Formula  Case  Theory  Remark  Activation energy from the adsorbed state [eV]  ETS − E(separated reactants) [eV]  Activation energy of the reverse reaction starting from the adsorbed products [eV]  Effective energy barrier including the desorption step (largest climb from any state to any later state) [eV]
SiO2(101) surface (α-cristobalite) bearing 4.9 OH/nm² as single silanols  reaction O-H* + V(NMe2)4 → O-V(NMe2)3* + HNMe2 (first ligand exchange), in-plane supercell area 1.63 nm²  RPBE//r2SCAN+rVV10  r2SCAN+rVV10 missed its lab check on barriers; a lower path may exist  0.25  0.36  -0.14  0.50